Calculated properties

LAK gives cinnabar (mercuric sulfide) (P3221, trigonal) a calculated LAK direct–fundamental gap difference of 0.04 eV.